Computed values

Ag4Si2Te5Se [Cm]
functional: DFT (PBEsol)
calculated electronic band gap: 0.00 eV

NbW2 [Cmmm]
functional: HSE06 hybrid DFT
calculated electronic band gap: 0.00 eV